[optB88-vdW] Hf5C4N (space group C2/m), Zr_Hf (site 1 of 3), 1-in-15 replacement (remark: doubtful: it includes the strain energy of another functional's geometry): substitution energy = 0.12 eV
[DFT-HSE06] Y2Sc3InN6 (space group Pmmm), Si_In, 1-in-4 replacement (remark: doubtful: it includes the strain energy of another functional's geometry): substitution energy = -0.45 eV
[DFT-r2SCAN] ScNi2B (space group P3212), Co_Ni, 1-in-18 replacement: substitution energy = 0.40 eV
[rev-vdW-DF2] PtNi3GeSi3 (space group R3), Al_Ge, 1-in-4 replacement (remark: doubtful: it includes the strain energy of another functional's geometry): substitution energy = -1.68 eV
[MACE-MPA-0 (machine-learned potential)] Hf3Zr4N7 (space group R3), O_N (site 2 of 3), 1-in-14 replacement: substitution energy = -1.42 eV
[r2SCAN+D3(BJ)] ordered Sn0.3Ge0.1Si0.6 (space group Cm), P_Si (site 3 of 6), 1-in-18 replacement: substitution energy = 0.46 eV
[DFT-PBEsol] CsC2O2 (space group C2/m), B_C, 1-in-16 replacement: substitution energy = -0.37 eV
[BEEF-vdW] MgLa2YO (space group P4/mmm), S_O, 1-in-6 replacement (remark: doubtful: it includes the strain energy of another functional's geometry): substitution energy = 2.49 eV
[BEEF-vdW] In6AlAs6Sb (space group Cm), Si_As (site 2 of 6), 1-in-18 replacement: substitution energy = 1.43 eV
[AM05] L12 VPd3, Bi_V, 1-in-8 replacement (remark: not the ground state; doubtful: it includes the strain energy of another functional's geometry): substitution energy = 0.30 eV
[DFT-PBEsol] AgHgSI (space group P212121), Br_I, 1-in-8 replacement: substitution energy = -0.12 eV
[DFT (LDA)] TaMoS2Se2 (space group P3m1), P_Se (site 1 of 4), 1-in-12 replacement (remark: doubtful: it includes the strain energy of another functional's geometry): substitution energy = 1.34 eV
[SCAN] Pt2In3 (space group P-3m1), Be_In (11-fold site), 1-in-18 replacement (remark: doubtful: it includes the strain energy of another functional's geometry): substitution energy = 0.69 eV
[DFT-PBEsol] Cs2RbInI4 (space group P2/m), Hg_In, 1-in-4 replacement: substitution energy = 1.21 eV
[r2SCAN+D3(BJ)-ATM+SOC] TaSe2 (space group P-6m2), Mg substituting for Ta (site 3 of 3), 1 in 16 (remark: doubtful: it includes the strain energy of another functional's geometry): substitution energy = 1.39 eV
[DFT (LDA)] Zr5In2Sn (space group I4/mcm), Ge substituting for In, 1 in 8 (remark: doubtful: it includes the strain energy of another functional's geometry): substitution energy = -1.53 eV
[SCAN+rVV10] Y3Ag3Si2Ge (space group P31m), As_Si, 1-in-6 replacement: substitution energy = -0.89 eV
[PET-OMat-S+D3(BJ) (machine-learned potential)] ordered InP0.75Sb0.25 (space group P1), Se_Sb (site 1 of 2), 1-in-4 replacement: substitution energy = -1.01 eV
[SevenNet-l3i5 (machine-learned potential)] Pd9Sn2Bi (space group P4/mmm), Zn substituting for Sn, 1 in 4: substitution energy = 0.68 eV
[DFT-r2SCAN] Rb2VCl5Br (space group I4mm), In substituting for V, 1 in 4 (remark: doubtful: the run may have ended in a false, metastable or unconverged electronic or spin state): substitution energy = 1.23 eV
[DFT-r2SCAN] Ba2SrO3 (space group Fddd), Cl_O (site 1 of 2), 1-in-12 replacement (remark: doubtful): substitution energy = 2.13 eV
[DFT-r2SCAN] YInO3 (space group Pnma), Hg substituting for In, 1 in 8: substitution energy = 5.08 eV
[DFT-HSE06] MgCdZn2O4 (space group I-4), Ga_Cd, 1-in-5 replacement (remark: doubtful: it includes the strain energy of another functional's geometry): substitution energy = -1.25 eV
[PET-OMat-S (machine-learned potential)] Ag5Se4 (space group I4/m), Sb substituting for Ag (6-fold site), 1 in 15: substitution energy = -0.52 eV